First-principles data

[r2SCAN] SrLaMgTaO6 in Pc: vibrational frequency with the highest IR intensity = 267 cm⁻¹, integrated intensity of the strongest infrared absorption band = 862 km/mol, IR intensity summed over all modes = 9454 km/mol, max. polar LO freq. = 784 cm⁻¹
[r2SCAN+U and HSE06] strontium cobalt niobium oxide (Sr3Co2NbO9) in C2: vibrational frequency with the highest IR intensity = 270 cm⁻¹, integrated intensity of the strongest infrared absorption band = 4555 km/mol, IR intensity summed over all modes = 34127 km/mol, max. polar LO freq. = 831 cm⁻¹
[r2SCAN] KAlF4 in P21/m: vibrational frequency with the highest IR intensity = 324 cm⁻¹, integrated intensity of the strongest infrared absorption band = 330 km/mol, IR intensity summed over all modes = 1697 km/mol, max. polar LO freq. = 787 cm⁻¹
[r2SCAN] jervisite (NaScSi2O6): vibrational frequency with the highest IR intensity = 901 cm⁻¹, integrated intensity of the strongest infrared absorption band = 1425 km/mol, IR intensity summed over all modes = 8355 km/mol, max. polar LO freq. = 1150 cm⁻¹
[r2SCAN] Ba2CaMgAl2F14 in C2/c: vibrational frequency with the highest IR intensity = 639 cm⁻¹, integrated intensity of the strongest infrared absorption band = 846 km/mol, IR intensity summed over all modes = 5644 km/mol, max. polar LO freq. = 714 cm⁻¹
[r2SCAN] RbClO3 (rubidium chlorate) in R3m: vibrational frequency with the highest IR intensity = 945 cm⁻¹, integrated intensity of the strongest infrared absorption band = 1265 km/mol, IR intensity summed over all modes = 1561 km/mol, max. polar LO freq. = 1021 cm⁻¹
[r2SCAN] strontium calcium tin oxide (Sr3CaSn4O12) in Pm: vibrational frequency with the highest IR intensity = 618 cm⁻¹, integrated intensity of the strongest infrared absorption band = 1710 km/mol, IR intensity summed over all modes = 14752 km/mol, max. polar LO freq. = 745 cm⁻¹
[r2SCAN+rVV10 and PBEsol] thallium gadolinium telluride (Tl9GdTe6) in I4/m: vibrational frequency with the highest IR intensity = 51 cm⁻¹, integrated intensity of the strongest infrared absorption band = 829 km/mol, IR intensity summed over all modes = 3738 km/mol, max. polar LO freq. = 124 cm⁻¹
[r2SCAN+rVV10 and r2SCAN] BaSr2CaSb2O in I4mm: vibrational frequency with the highest IR intensity = 292 cm⁻¹, integrated intensity of the strongest infrared absorption band = 1417 km/mol, IR intensity summed over all modes = 3189 km/mol, max. polar LO freq. = 337 cm⁻¹
[r2SCAN] lutetium bismuth oxide (LuBiO4) in P2/c: vibrational frequency with the highest IR intensity = 365 cm⁻¹, integrated intensity of the strongest infrared absorption band = 726 km/mol, IR intensity summed over all modes = 4393 km/mol, max. polar LO freq. = 628 cm⁻¹
[r2SCAN] Ba6HfO8 in Fm-3m: vibrational frequency with the highest IR intensity = 254 cm⁻¹, integrated intensity of the strongest infrared absorption band = 4573 km/mol, IR intensity summed over all modes = 11315 km/mol, max. polar LO freq. = 460 cm⁻¹
[r2SCAN+rVV10 and HSE06] GdSI in Pmmn: vibrational frequency with the highest IR intensity = 240 cm⁻¹, integrated intensity of the strongest infrared absorption band = 494 km/mol, IR intensity summed over all modes = 942 km/mol, max. polar LO freq. = 334 cm⁻¹